First-principles data

According to WC, Al$_3$Fe$_5$ (space group Cmmm, orthorhombic) (+0.75% [001] uniaxial strain) has a magnetization M of 0.41 Bohr magnetons per atom.

According to BLYP, Fe5Zn (space group P4/mmm) has a magnetization M of 1.87 Bohr magnetons per atom.

At the N12 level, PtZrVS$_6$ (space group P3m1, trigonal) (cell parameters taken from HfZrPtS$_6$) shows a magnetization M of 0.12 Bohr magnetons per atom.

According to rev-vdW-DF2, CoTi (space group Pm-3m, cubic) (+2% biaxial strain parallel to (110), zero out-of-plane strain) has a magnetization M of 0.35 Bohr magnetons per atom.

According to WC, MnCo2Tl3 (space group P4/mmm) has a magnetization M of 0.92 Bohr magnetons per atom.

According to DFT (PBEsol), Co$_5$Ge$_3$ (space group Cmmm, orthorhombic) ((010)-plane biaxial strain: +2.4%) has a magnetization M of 0.12 Bohr magnetons per atom.

At the DFT (PBEsol) level, the lead copper tungsten oxide Pb2CuWO6 (space group C2/m, #12) shows a magnetization M of 0.10 Bohr magnetons per atom.

At the vdW-DF-cx level, Mn$_6$CAs$_2$ (space group P-31m, trigonal) (under 10 GPa) shows a magnetization M of 0.00 Bohr magnetons per atom.

At the DFT-LDA level, Mn4SnSb3 (space group P-6m2) (spins 120° spiral) shows a magnetization M of 0.00 Bohr magnetons per atom.

At the SCAN+rVV10 level, ZrFeSb (space group P63mc) shows a magnetization M of 0.48 Bohr magnetons per atom.

At the DFT (PBEsol) level, GaCo$_4$ (space group I4/m, tetragonal) ((001)-plane biaxial strain: -3.6%) shows a magnetization M of 1.03 Bohr magnetons per atom.

At the DFT (PBEsol) level, Au$_2$NiPd$_3$ (space group P4/mmm, tetragonal) (opposite spins on successive (001) layers) shows a magnetization M of 0.00 Bohr magnetons per atom.

According to MS0, Pd$_4$MnSc$_5$ (space group P4/mmm, tetragonal) (opposite spins on successive (001) layers) has a magnetization M of 0.00 Bohr magnetons per atom.

At the SCAN+rVV10 level, MnVLaP$_2$ (space group I-4m2, tetragonal) (remark: doubtful) shows a magnetization M of 0.26 Bohr magnetons per atom.

At the r2SCAN meta-GGA level, BaSrScRuO6 (space group F-43m) (remark: not the ground state) shows a magnetization M of 0.30 Bohr magnetons per atom.

According to r2SCAN meta-GGA, Mo$_2$VO$_8$ (space group C2/m, monoclinic) (cell parameters taken from TaMo$_2$O$_8$) has a magnetization M of 0.09 Bohr magnetons per atom.

At the r2SCAN meta-GGA level, CrTi$_2$CN$_2$ (space group Fmm2, orthorhombic) shows a magnetization M of 0.00 Bohr magnetons per atom.

At the DFT (PBEsol) level, Al$_5$Fe (space group P-62m, hexagonal) shows a magnetization M of 0.03 Bohr magnetons per atom.

According to PBEsol+SOC, the Ce-Pd-In compound Ce2PdIn8 (space group P4/mmm, #123) has a magnetization M of 0.10 Bohr magnetons per atom.

At the CAM-B3LYP level, FeTlNa$_2$O$_4$ (space group P2/m, monoclinic) shows a magnetization M of 0.00 Bohr magnetons per atom.

At the DFT (PBEsol) level, Mn2MoN (space group R3m) (+1% biaxial strain in the (11-20) plane) shows a magnetization M of 0.36 Bohr magnetons per atom.

According to DFT-LDA, GaCoNiRu (space group F-43m, cubic) has a magnetization M of 0.44 Bohr magnetons per atom.

At the TM level, Co3Cu3Sn2 (space group Pmmm) shows a magnetization M of 0.37 Bohr magnetons per atom.

At the r2SCAN meta-GGA level, Ni$_5$Fe (space group C2/m, monoclinic) shows a magnetization M of 1.05 Bohr magnetons per atom.